formula & case & method & remark & result \\
\hline
Ge(100)-(2×1), with one OH and one H on each dimer, and every OH on the same side of the row & W atom (in F5W; bonded to 5 F, and to O of the surface) of the adsorbed product of the step O-H* + WF6 → O-WF5* + HF, coverage 0.78 per nm² & PBEsol ΔSCF on r2SCAN+rVV10 geometries & its lab check passed, but had no case like this; its calibration, in a metal, may not carry over; the product may have lower forms; less sure, as electrons probably drifted into a level that the hole pulls down; functionals disagree widely; less sure for a transition metal in a compound & BE(W 4f7/2) relative to E_vac of the surface prior to adsorption (single-line experimental calibration) 40.12 eV \\
bare W(110) & surface W atom (bonded to H and 10 W; 0.1 Å below the adsorbate-free surface's top heavy atom) beside the adsorbed product of the step Ta(NMe2)5 → Ta(NMe2)4* + NMe2*, coverage 0.88 per nm² & PBEsol ΔSCF on r2SCAN+rVV10 geometries & its lab check passed, but had no case like this; the product may have lower forms & W 4f7/2 binding energy (referenced to the Fermi level, calibrated to one measured line) 31.06 eV; tungsten 4f7/2 core-electron binding energy shift (ΔCEBE) from the same level in the substrate -0.33 eV \\
bare TiN(100) & W atom (in Cl4W; bonded to 4 Cl, and to N of the surface) of the adsorbed product of the step WCl5 → WCl4* + Cl*, coverage 0.86 per nm² & r2SCAN ΔSCF on r2SCAN+rVV10 geometries & its lab check passed, but had no case like this; may be in another magnetic state; its calibration, in a metal, may not carry over; the product may have lower forms; less sure for a transition metal in a compound & W 4f7/2 binding energy (referenced to the Fermi level, calibrated to one measured line) 31.85 eV \\
uncovered (111) face of rhodium & W atom (bonded to O and 4 Cl, and to 2 Rh of the surface) of intact adsorbed WOCl4, coverage 1.01 per nm² & r2SCAN ΔSCF on r2SCAN+rVV10 geometries & its lab check passed, but had no case like this; partly dissociated, with a bond stretched by over 18%; its calibration, in a metal, may not carry over; at best metastable, as a reacted form is lower; less sure for a transition metal in a compound & W 4f7/2 binding energy (referenced to the Fermi level, calibrated to one measured line) 33.08 eV \\